At the DFT-r2SCAN level, an Y(Ho) center in HoNaRb₂F₆ (I4/m) (1/4 substitution) shows a total spin moment ms of the cell of 12 μ_B and a largest single-site spin moment (m_max) of 3.889 μ_B.

At the r2SCAN+rVV10 level, a Seᵢ⁰ center in MnY₂Se₄ (Fd3̄m) (supercell size: 28 atoms) shows a total spin moment ms of the cell of 20 μ_B and a largest single-site spin moment (m_max) of 4.482 μ_B.

At the r2SCAN+rVV10 level, a Co(Li)⁰ center in CoLiPO₄ (C2/c) (supercell size: 42 atoms) shows a total spin moment ms of the cell of 20 μ_B and a largest single-site spin moment (m_max) of 2.612 μ_B.

According to WC, Co substituting for Zn in ilmenite-type ZnGeO3 (R-3) (25% Co) has a total spin moment ms of the cell of 3 μ_B and a largest single-site spin moment (m_max) of 2.513 μ_B.

At the DFT (LDA) level, an In(Zr) center in ZrS₃ (P2₁/m) (1/8 substitution) shows a total spin moment ms of the cell of 0.944 μ_B and a largest single-site spin moment (m_max) of 0.218 μ_B.

At the DFT-PBEsol level, a Ru(Ir) center (next to 10 Ir and 2 Mn) in Ir₈Mn (I4/mmm) (1/24 substitution) (remark: doubtful) shows a total spin moment ms of the cell of 3.463 μ_B.

At the TASK level, a neutral H vacancy in Sc2CrH6 (Fm-3m) (36-atom cell) shows a total spin moment ms of the cell of 1 μ_B and a largest single-site spin moment (m_max) of 0.264 μ_B.

According to AM05+SOC, a Li(Al) center (4-fold site) in sillimanite (Al₂SiO₅) (Pnma) (1/8 substitution) has a total spin moment ms of the cell of 1.998 μ_B, a largest single-site spin moment (m_max) of 0.566 μ_B and a magnitude of the largest atomic orbital magnetic moment of 0.008 μ_B.

According to r2SCAN+rVV10, a N(O) center (4-fold site) in clinopyroxene MnNaGe₂O₆ (8.33% N doping) has a total spin moment ms of the cell of 7 μ_B and a largest single-site spin moment (m_max) of 3.456 μ_B.

According to TM, a neutral Tl interstitial in CsTlBr2 (R-3m) (28-atom cell) has a total spin moment ms of the cell of 1 μ_B and a largest single-site spin moment (m_max) of 0.130 μ_B.

According to PBE0-1/3, a neutral S vacancy (site 1 of 7) in HfZr3S7Se (P3m1) (36-atom cell) (remark: doubtful) has a total spin moment ms of the cell of 0.500 μ_B and a largest single-site spin moment (m_max) of 0.097 μ_B.

According to r2SCAN+rVV10, a Co(Li) center (site 3 of 3) in beta-TaLi₃O₄ (1/12 substitution) has a total spin moment ms of the cell of 2 μ_B and a largest single-site spin moment (m_max) of 1.954 μ_B.

At the DFT-HSE06 level, C substituting for N in Fe2CoCuN (P4/mmm) (1 in 8) shows a total spin moment ms of the cell of 56.69 μ_B and a largest single-site spin moment (m_max) of 2.719 μ_B.

At the LDA+U+SOC level, a Fe(Sn) center (3-fold site) in Sn₃O₄ (P2₁/c) (1/12 substitution) shows a total spin moment ms of the cell of 3.997 μ_B, a largest single-site spin moment (m_max) of 3.624 μ_B and a magnitude of the largest atomic orbital magnetic moment of 0.155 μ_B.

According to optB88-vdW, AlMnY₃PS₆ (P1) (large pair separation) (remark: not the ground state; doubtful: the moment doesn't fit the electron count, so bands are partly filled on this k-mesh) has a total spin moment ms of the cell of 7.579 μ_B and a largest single-site spin moment (m_max) of 3.553 μ_B.

According to DFT-r2SCAN, a W(Cu) center in 3R-CuYO₂ (1/13 substitution) has a total spin moment ms of the cell of 1 μ_B.

At the MGGAC level, P substituting for O (next to 2 Ca and 4 Sr) in Sr3CaO4 (Cmmm) (1 in 16) shows a total spin moment ms of the cell of 0.998 μ_B and a largest single-site spin moment (m_max) of 0.347 μ_B.

According to DFT-r2SCAN, a Hg(In) center in monoclinic NbInO₄ (1/4 substitution) has a total spin moment ms of the cell of 1 μ_B and a largest single-site spin moment (m_max) of 0.206 μ_B.

According to TASK, a P(Sn) center in cubic SnCa₂ (1/8 substitution) (remark: doubtful: the moment doesn't fit the electron count, so bands are partly filled on this k-mesh) has a total spin moment ms of the cell of 0.778 μ_B and a largest single-site spin moment (m_max) of 0.016 μ_B.

At the DFT-HSE06 level, a Ce(La) center (4-fold site) in NbLa₃O₇ (Cmcm) (1/12 substitution) (remark: doubtful) shows a total spin moment ms of the cell of 1 μ_B.

According to LDA+U, a Cu(Zn) center in ZnAg₂ScF₇ (Imm2) (1/4 substitution) has a total spin moment ms of the cell of 1 μ_B and a largest single-site spin moment (m_max) of 0.789 μ_B.

According to r2SCAN+rVV10, a V(O)⁰ center (site 1 of 4) in Pb₃RuO₆ (Cmc2₁) (supercell size: 40 atoms) has a total spin moment ms of the cell of 8 μ_B and a largest single-site spin moment (m_max) of 1.017 μ_B.

According to HLE17, a Na(Al)⁰ center in Pb₂AlNaO₆ (R3) (supercell size: 40 atoms) has a total spin moment ms of the cell of 2.007 μ_B and a largest single-site spin moment (m_max) of 0.551 μ_B.

At the vdW-DF2 level, a V(Sn)⁰ center in SnZnKCs (P2₁/m) (supercell size: 32 atoms) shows a total spin moment ms of the cell of 0.000 μ_B and a largest single-site spin moment (m_max) of 0.000 μ_B.

At the r2SCAN+D3(BJ)-ATM level, an Ir(Sr) center in tetragonal TiSrO₃ (I4/mcm) (1/8 substitution) shows a total spin moment ms of the cell of 3 μ_B and a largest single-site spin moment (m_max) of 2.138 μ_B.

According to DFT-r2SCAN, an As(Se) center in a sheet of Th₂S₂SeH₂ (1/4 substitution) has a total spin moment ms of the cell of 1 μ_B and a largest single-site spin moment (m_max) of 0.376 μ_B.

According to PBEsol+SOC, a Hᵢ⁰ center in LiRbTe (P4/nmm) (supercell size: 48 atoms) has a total spin moment ms of the cell of 0.973 μ_B and a magnitude of the largest atomic orbital magnetic moment of 0.005 μ_B.

At the DFT-r2SCAN level, a neutral Co vacancy in FrCoF3 (P63/mmc) (30-atom cell) shows a total spin moment ms of the cell of 17 μ_B and a largest single-site spin moment (m_max) of 2.910 μ_B.

According to DFT (LDA), a P(S) center in Cr₂CdS₄ thiospinel (12.5% P doping) has a total spin moment ms of the cell of 11 μ_B and a largest single-site spin moment (m_max) of 2.681 μ_B.

According to DFT-PBEsol, a V(O)⁰ center in NbNaO₃ (R3c) (supercell size: 40 atoms) (remark: doubtful: the moment doesn't fit the electron count, so bands are partly filled on this k-mesh) has a total spin moment ms of the cell of 1.111 μ_B and a largest single-site spin moment (m_max) of 0.105 μ_B.

At the DFT-r2SCAN level, a V(Ge)⁰ center (site 2 of 9) in Sn₇Ge₉ (P3m1) (supercell size: 48 atoms) (remark: doubtful: the moment doesn't fit the electron count, so bands are partly filled on this k-mesh) shows a total spin moment ms of the cell of 0.667 μ_B and a largest single-site spin moment (m_max) of 0.097 μ_B.

According to MS1, a Cuᵢ⁰ center in SrBa₂B₂O₆ (C2/m) (supercell size: 33 atoms) has a total spin moment ms of the cell of 1 μ_B and a largest single-site spin moment (m_max) of 0.048 μ_B.